{"compound": "V diffusion along the (10-12)[1-210] symmetric tilt grain boundary in hcp Ru", "method": "DFT (r2SCAN)", "remark": "this method missed its lab check", "vacancy-mediated migration barrier of substitutional V on Ru sites along [1-210], as an V–vacancy pair [eV]": 2.33, "vacancy-mediated migration barrier of substitutional V on Ru sites along [10-1-1], as an V–vacancy pair [eV]": 2.61, "activation energy for migration of the V interstitial or interstitialcy along [1-210] [eV]": 0.48}